Calculated properties

rearranged form of bare C54-TiSi₂(001), after adsorbing 3.8 O per nm², 1.57 nm² cell
functional: r2SCAN+rVV10
remark: a rebuilt layer, which a real surface needn't reach
mean net atomic charge (Bader) before modification, surface Si that gains 1 added O neighbors: -0.59 e
mean net atomic charge (Bader) after modification, surface Si with 1 added O neighbours: 0.23 e
mean length of the intact back bonds to Si, Ti before the modification (surface Si bonded to 1 O of the added atoms): 2.560 Å
mean length of the intact back bonds to Si, Ti after the modification (surface Si bonded to 1 O of the added atoms): 2.516 Å

fluorinated anatase TiO2(001), with 4.7 terminal F per nm², after adsorbing 0.8 HF per nm², 1.28 nm² cell
functional: r2SCAN+rVV10
remark: a rebuilt layer, which a real surface needn't reach
mean net atomic charge (Bader) before modification, surface O that gains 1 added H neighbors: -1.08 e
mean net atomic charge (Bader) after modification, surface O with 1 added H neighbours: -1.10 e
pre-modification average O–Ti back-bond distance (bonds that remain unbroken) at surface O sites that bind 1 added H: 1.825 Å
average backbond length to Ti after the modification for surface O bound to 1 of the added H (intact backbonds only): 1.780 Å

β-Si₃N₄(0001) surface bearing 6.0 OH and 6.0 NH per nm², with 1.3 HCl per nm² adsorbed, 1.50 nm² cell
functional: r2SCAN+rVV10
remark: a rebuilt layer, which a real surface needn't reach; the starting surface has a lower form
mean net atomic charge (Bader) before modification, surface Si that gains 1 added Cl neighbors: 3.25 e
mean net atomic charge (Bader) after modification, surface Si with 1 added Cl neighbours: 3.24 e
pre-modification average Si–N back-bond distance (bonds that remain unbroken) at surface Si sites that bind 1 added Cl: 1.716 Å
average backbond length to N after the modification for surface Si bound to 1 of the added Cl (intact backbonds only): 1.707 Å